Task: estimate the the study of a defect (r²SCAN, against HSE06's band edges) result for Fe on Al's site in Bi2Al4O9 (Pbam).
Answer: defect formation energy (DFE) with E_F at the center of the band gap, under defect-favoring growth conditions 0.44 eV

Q: What does the study of a defect (r²SCAN, against HSE06's band edges) give for an O_i center in tin disulfide (SnS2) (Fd-3m, #227)?
A: The defect formation energy (DFE) with E_F at the center of the band gap, under defect-favoring growth conditions is 1.29 eV and the midgap interstitial formation energy E_form relative to the elemental phase is -0.78 eV.

Task: estimate the the study of a defect (r²SCAN, against HSE06's band edges) result for interstitial Fe in Ba3Mo2O9 (R-3c).
Answer: defect formation energy (DFE) with E_F at the center of the band gap, under defect-favoring growth conditions 1.05 eV and midgap interstitial formation energy E_form relative to the elemental phase 1.05 eV

Task: estimate the the study of a defect (r²SCAN, against HSE06's band edges) result for a Br_O center in NdIO5 (C2/c, #15).
Answer: defect formation energy (DFE) with E_F at the center of the band gap, under defect-favoring growth conditions 3.02 eV and E_form (lowest-energy defect site, midgap E_F, growth conditions favouring the defect) 3.02 eV

Q: What does the study of a defect (r²SCAN, against HSE06's band edges) give for a H_i center in BaAs2O6 (C2/c, #15)?
A: The defect formation energy (DFE) with E_F at the center of the band gap, under defect-favoring growth conditions is 0.32 eV.

Task: estimate the the study of a defect (r²SCAN, against HSE06's band edges) result for interstitial Zn in ε-Bi2O3 (Pccn).
Answer: defect formation energy (DFE) with E_F at the center of the band gap, under defect-favoring growth conditions 1.11 eV and midgap interstitial formation energy E_form relative to the elemental phase -0.03 eV

Task: estimate the the study of a defect (r²SCAN, against HSE06's band edges) result for a Ru_P center in Cu3POSe3 (Cm, #8).
Answer: defect formation energy (DFE) with E_F at the center of the band gap, under defect-favoring growth conditions 3.34 eV and E_form (lowest-energy defect site, midgap E_F, growth conditions favouring the defect) 3.34 eV

Q: What does the study of a defect (r²SCAN, against HSE06's band edges) give for a Co_i center in LaAl3O6 (C2/c, #15)?
A: The defect formation energy (DFE) with E_F at the center of the band gap, under defect-favoring growth conditions is 1.82 eV and the midgap interstitial formation energy E_form relative to the elemental phase is 1.82 eV.

Task: estimate the the study of a defect (r²SCAN, against HSE06's band edges, with one trapped carrier's self-interaction removed) result for a Mg_Y center in tetragonal yttrium oxyfluoride.
Answer: defect formation energy (DFE) with E_F at the center of the band gap, under defect-favoring growth conditions 0.26 eV

Q: What does the study of a defect (r²SCAN, against HSE06's band edges) give for a B_In center in zinc-blende indium phosphide?
A: The defect formation energy (DFE) with E_F at the center of the band gap, under defect-favoring growth conditions is 2.09 eV.

Q: What does the study of a defect (r²SCAN, against HSE06's band edges) give for a Ni_i center in beta-yttrium fluoride?
A: The defect formation energy (DFE) with E_F at the center of the band gap, under defect-favoring growth conditions is 2.80 eV and the midgap interstitial formation energy E_form relative to the elemental phase is 2.80 eV.

Task: estimate the the study of a defect (r²SCAN+rVV10, against HSE06's band edges) result for a vanadium-for-Ga substitution in AgMg2GaTe4 (I-42m, #121).
Answer: defect formation energy (DFE) with E_F at the center of the band gap, under defect-favoring growth conditions 0.91 eV

Task: estimate the the study of a defect (r²SCAN+rVV10, against HSE06's band edges) result for a Ge_Te center in TeSe3O (P1, #1).
Answer: defect formation energy (DFE) with E_F at the center of the band gap, under defect-favoring growth conditions 1.57 eV

Task: estimate the the study of a defect (r²SCAN, against HSE06's band edges) result for a Sc_Si center in 6H-silicon carbide (P6_3mc, #186).
Answer: defect formation energy (DFE) with E_F at the center of the band gap, under defect-favoring growth conditions 2.82 eV

Task: estimate the the study of a defect (r²SCAN+rVV10, against HSE06's band edges) result for an O_i center in CuGa3As2Te2 (P-4m2, #115).
Answer: defect formation energy (DFE) with E_F at the center of the band gap, under defect-favoring growth conditions 1.92 eV and midgap interstitial formation energy E_form relative to the elemental phase -1.07 eV

Task: estimate the the study of a defect (r²SCAN, against HSE06's band edges) result for Pt on Ag's site in Ag2CuAsO4 (P1).
Answer: defect formation energy (DFE) with E_F at the center of the band gap, under defect-favoring growth conditions 1.51 eV

Q: What does the study of a defect (r²SCAN, against HSE06's band edges) give for Cu on Zn's site in Zn2WO4 (C2/c)?
A: The defect formation energy (DFE) with E_F at the center of the band gap, under defect-favoring growth conditions is 0.97 eV and the E_form (lowest-energy defect site, midgap E_F, growth conditions favouring the defect) is 0.97 eV.

Task: estimate the the study of a defect (r²SCAN+rVV10, against HSE06's band edges) result for a Na_i center in Hg2CdTe2Se (Cmc2_1, #36).
Answer: defect formation energy (DFE) with E_F at the center of the band gap, under defect-favoring growth conditions -0.10 eV and midgap interstitial formation energy E_form relative to the elemental phase -1.72 eV

Q: What does the study of a defect (r²SCAN, against HSE06's band edges) give for a Zn_Al center in ordered Ga0.875Al0.125P (F-43m, #216)?
A: The defect formation energy (DFE) with E_F at the center of the band gap, under defect-favoring growth conditions is -0.10 eV and the E_form (lowest-energy defect site, midgap E_F, growth conditions favouring the defect) is -0.10 eV.

Q: What does the study of a defect (r²SCAN, against HSE06's band edges) give for B on P's site in Be2Ge2As3P (C2)?
A: The defect formation energy (DFE) with E_F at the center of the band gap, under defect-favoring growth conditions is 2.45 eV and the E_form (lowest-energy defect site, midgap E_F, growth conditions favouring the defect) is 2.45 eV.

Q: What does the study of a defect (r²SCAN, against HSE06's band edges) give for interstitial Ge in Cu2CdSnSe2S2 (C2)?
A: The defect formation energy (DFE) with E_F at the center of the band gap, under defect-favoring growth conditions is 2.50 eV and the midgap interstitial formation energy E_form relative to the elemental phase is 2.26 eV.

Task: estimate the the study of a defect (r²SCAN+rVV10, against HSE06's band edges, with one trapped carrier's self-interaction removed) result for a P_i center in ordered Mg0.25Cd0.75Te (P-43m, #215).
Answer: defect formation energy (DFE) with E_F at the center of the band gap, under defect-favoring growth conditions 2.46 eV and midgap interstitial formation energy E_form relative to the elemental phase 2.46 eV

Q: What does the study of a defect (r²SCAN, against HSE06's band edges) give for a Ga_i center in Sr2Ga2O5 (Pbca, #61)?
A: The defect formation energy (DFE) with E_F at the center of the band gap, under defect-favoring growth conditions is 0.97 eV and the midgap interstitial formation energy E_form relative to the elemental phase is 0.92 eV.

Task: estimate the the study of a defect (r²SCAN+rVV10, against HSE06's band edges) result for a Cl_i center in ordered Mg0.2Hg0.4Cd0.4Te (I-4m2, #119).
Answer: defect formation energy (DFE) with E_F at the center of the band gap, under defect-favoring growth conditions 1.77 eV and midgap interstitial formation energy E_form relative to the elemental phase -0.59 eV

Q: What does the study of a defect (r²SCAN, against HSE06's band edges) give for a Be_Ga center in ordered AgGaSe0.5S1.5 (C2, #5)?
A: The defect formation energy (DFE) with E_F at the center of the band gap, under defect-favoring growth conditions is 0.41 eV and the E_form (lowest-energy defect site, midgap E_F, growth conditions favouring the defect) is 0.41 eV.

Q: What does the study of a defect (r²SCAN, against HSE06's band edges) give for a Si_S center in hexagonal gallium(III) sulfide?
A: The defect formation energy (DFE) with E_F at the center of the band gap, under defect-favoring growth conditions is 2.42 eV.

Q: What does the study of a defect (r²SCAN, against HSE06's band edges) give for Co on Ga's site in Ga3AlN4 (Cm)?
A: The defect formation energy (DFE) with E_F at the center of the band gap, under defect-favoring growth conditions is 2.49 eV.

Task: estimate the the study of a defect (r²SCAN, against HSE06's band edges) result for a Co_Ga center in monoclinic calcium gallate.
Answer: defect formation energy (DFE) with E_F at the center of the band gap, under defect-favoring growth conditions 0.79 eV

Task: estimate the the study of a defect (r²SCAN, against HSE06's band edges) result for a Co_Fe center in arsenopyrite-type FeAsTe.
Answer: defect formation energy (DFE) with E_F at the center of the band gap, under defect-favoring growth conditions 0.18 eV

Q: What does the study of a defect (r²SCAN, against HSE06's band edges) give for a Li_Zn center in BeZnSi2As4 (I-4, #82)?
A: The defect formation energy (DFE) with E_F at the center of the band gap, under defect-favoring growth conditions is 0.31 eV and the E_form (lowest-energy defect site, midgap E_F, growth conditions favouring the defect) is 0.31 eV.

Q: What does the study of a defect (r²SCAN, against HSE06's band edges) give for a C_i center in anosovite-type tantalum(V) nitride?
A: The defect formation energy (DFE) with E_F at the center of the band gap, under defect-favoring growth conditions is 1.08 eV and the midgap interstitial formation energy E_form relative to the elemental phase is 1.08 eV.

Task: estimate the the study of a defect (r²SCAN, against HSE06's band edges) result for a Mg_Ag center in Ca2AgTaO6 (P2_1/m, #11).
Answer: defect formation energy (DFE) with E_F at the center of the band gap, under defect-favoring growth conditions 1.25 eV